When Ga7GeSr2 (space group P4mm) is calculated with r2SCAN+rVV10, the weighted surface energy of the Wulff shape is 0.85 J/m^2, the flatness of the Wulff construction is 1, the particle elongation (Gibbs–Wulff construction) is 1.11, the equilibrium crystal shape (ECS) sphericity Ψ is 0.95 and the formation energy E_f of 5 nm NPs is -0.319 eV/atom.
We ran r2SCAN+rVV10 on MoNZr (space group P4/nmm) and found that its weighted surface energy of the Wulff shape is 2.20 J/m^2, its Wulff area ratio A_{hkl}/A_total for the dominant form is 51 %, its flatness of the Wulff construction is 1.33, its particle elongation (Gibbs–Wulff construction) is 1, its equilibrium crystal shape (ECS) sphericity Ψ is 0.82 and its formation energy E_f of 5 nm NPs is -1.059 eV/atom.